Computed values

1. InGa₂P₂As [I4̄m2, tetragonal]: GFN1-xTB (tight binding) GH 32.88 GPa, VRH-averaged elastic modulus E 85.23 GPa, elastic stiffness c11 118.6 GPa, elastic stiffness c12 34.72 GPa, elastic stiffness c13 55.24 GPa, elastic stiffness c33 99.04 GPa
2. NaSnH [Ama2, orthorhombic]: PET-OMAD-S (machine-learned potential) GH 9.98 GPa, VRH-averaged elastic modulus E 25.73 GPa, Poisson's ratio (Voigt–Reuss–Hill average) 0.289, longitudinal acoustic velocity (polycrystalline average) 2.990 km s⁻¹, polycrystalline shear wave velocity 1.630 km s⁻¹, elastic Debye temperature θD 196.1 K
3. BaCoF₆ [R3̄m, rhombohedral]: DFT-PBEsol (remark: doubtful) GH 23.38 GPa, VRH-averaged elastic modulus E 61.69 GPa, elastic stiffness c11 87.20 GPa, elastic stiffness c12 41.52 GPa, elastic stiffness c13 33.09 GPa, elastic stiffness c33 126.3 GPa
4. Zr2InS4 [P2/m]: MACE-MPA-0 (machine-learned potential) GH 19.90 GPa, VRH-averaged elastic modulus E 47.84 GPa, Poisson's ratio (Voigt–Reuss–Hill average) 0.202, longitudinal acoustic velocity (polycrystalline average) 3.721 km s⁻¹, polycrystalline shear wave velocity 2.274 km s⁻¹, elastic Debye temperature θD 251.6 K
5. TiRu₅Al₄ [P4/mmm, tetragonal]: PET-MAD-S 1.6 (machine-learned potential) GH 101.7 GPa, VRH-averaged elastic modulus E 260.4 GPa, elastic stiffness c11 326.6 GPa, elastic stiffness c12 134.6 GPa, elastic stiffness c13 131.4 GPa, elastic stiffness c33 333.3 GPa
6. ordered Rb₀.₇₅K₀.₂₅I [Cmmm, orthorhombic]: PET-OMat-S (machine-learned potential) GH 4.76 GPa, VRH-averaged elastic modulus E 12.28 GPa, Poisson's ratio (Voigt–Reuss–Hill average) 0.290, longitudinal acoustic velocity (polycrystalline average) 2.219 km s⁻¹, polycrystalline shear wave velocity 1.207 km s⁻¹, elastic Debye temperature θD 108.1 K
7. ScCd3AlO6 [R3m]: MACE-MPA-0 (machine-learned potential) GH 29.92 GPa, VRH-averaged elastic modulus E 83.12 GPa, elastic stiffness c11 163.8 GPa, elastic stiffness c12 92.91 GPa, elastic stiffness c13 96.02 GPa, elastic stiffness c33 248.7 GPa
8. Mg₅HgSe₄Te₂ [P3m1, trigonal]: SevenNet-0 (machine-learned potential) GH 13.78 GPa, VRH-averaged elastic modulus E 37.14 GPa, elastic stiffness c11 59.84 GPa, elastic stiffness c12 32.94 GPa, elastic stiffness c13 29.01 GPa, elastic stiffness c33 65.14 GPa
9. MgZn₃Hg₂O₆ [Pm, monoclinic]: DFT-PBEsol GH 24.34 GPa, VRH-averaged elastic modulus E 68.89 GPa, ω_max(Γ) of the simulation cell 667.7 cm-1, Zn₂HgO₃–Mg₂HgO₃ mixing energy (R3̄m endmembers as reference) -1.597 meV/atom, Poisson's ratio (Voigt–Reuss–Hill average) 0.415, longitudinal acoustic velocity (polycrystalline average) 4.484 km s⁻¹
10. Sr₂K₂NiO₂Se₂ [I4/mmm, tetragonal]: PET-OMat-S (machine-learned potential) GH 25.64 GPa, VRH-averaged elastic modulus E 65.39 GPa, elastic stiffness c11 83.32 GPa, elastic stiffness c12 53.73 GPa, elastic stiffness c13 18.74 GPa, elastic stiffness c33 90.55 GPa
11. Sr₂IrH₅ [I4mm, tetragonal]: MACE-MPA-0 (machine-learned potential) GH 25.36 GPa, VRH-averaged elastic modulus E 64.77 GPa, elastic stiffness c11 77.23 GPa, elastic stiffness c12 33.92 GPa, elastic stiffness c13 30.51 GPa, elastic stiffness c33 91.98 GPa
12. In₂Ga₅Sb₇ [R3m, rhombohedral]: MACE-MPA-0 (machine-learned potential) GH 22.33 GPa, VRH-averaged elastic modulus E 57.66 GPa, elastic stiffness c11 81.40 GPa, elastic stiffness c12 29.77 GPa, elastic stiffness c13 25.39 GPa, elastic stiffness c33 89.88 GPa